- zinc blende GaAs (No. 216), Li-Cu pair (Li_i–Cu_Ga), charge -1, atom: Cu with 4 As at 2.32 to 2.42 Å and 1 Li at 2.38 Å, part of the defect: DFT-r2SCAN ground-state Bader charge of Cu 0.12 e
- baddeleyite-type HfO2, Cu-Ba pair (Cu_i–Ba_Hf), charge -1, atom: Cu with 4 O at 1.96 to 2.09 Å and 3 Hf at 2.50 to 2.80 Å, part of the defect: DFT-r2SCAN ground-state Bader charge of Cu 0.64 e
- clean Cu(111), surface Cu atom (bonded to 3 Cu, and to C of the adsorbate; 1.9 Å above the adsorbate-free surface's top heavy atom) beside the adsorbed product of the step AlMe* → Al* + Me* (earlier: AlMe3 monomer dissociates at its bond to Me, then the fragment gives Me to the face), coverage = 1.14/nm2: r²SCAN on r²SCAN+rVV10 geometries (remark: the product may have lower forms) Bader charge on Cu in the ground state 0.19 e, atoms-in-molecules (AIM) charge on Cu with the core vacancy present and its charge counted 0.65 e
- IrAl (No. 221), Cu on the Al site (Cu_Al): DFT-r2SCAN Cu Bader charge 0.28 e, μ(Cu) 0 Bohr magnetons, trace of the relaxation volume tensor -1.8 Å³, nearest Cu–Ir separation 2.63 angstrom, nearest Cu–Al separation 2.95 angstrom
- MoSi2 (No. 139), (001) cleavage through a layer of substitutional Cu on Mo sites, C11b structure, 2.44 Cu per nm² or 1 per 4 primitive cells of the plane, charge-neutral cell, cleaved between atomic planes 1.33 Å apart, Si-terminated on both sides, Cu at the relaxed surface after cleavage: DFT-r2SCAN Cu Bader charge -0.17 e, nearest Cu–Si separation 2.34 angstrom, height h_Cu above the highest host surface atom -1.52 angstrom
- CoSi2 (Fm-3m), added Cu atom, having taken the site of one Co, which it pushed off: DFT-r2SCAN Cu Bader charge -0.89 e, μ(Cu) 0 Bohr magnetons, trace of the relaxation volume tensor 5.9 Å³, nearest Cu–Si separation 2.30 angstrom
- IrSi (No. 62), interstitial Cu (Cu_i): DFT-r2SCAN Cu Bader charge -0.25 e, μ(Cu) 0 Bohr magnetons, trace of the relaxation volume tensor 11.5 Å³, nearest Cu–Si separation 2.20 angstrom, nearest Cu–Ir separation 2.52 angstrom
- clean (111)-oriented Cu2O surface, surface Cu atom (bonded to O, and to O of the adsorbate; 0.6 Å below the adsorbate-free surface's top heavy atom) beside intact adsorbed HCOOH, coverage = 0.81/nm2: r²SCAN on r²SCAN+rVV10 geometries (remark: another termination may be more stable; the surface is metastable, as it has a lower form; partly dissociated, with a bond stretched by over 18%; includes a rearrangement of the slab) Bader charge on Cu in the ground state 0.58 e, atoms-in-molecules (AIM) charge on Cu with the core vacancy present and its charge counted 1.15 e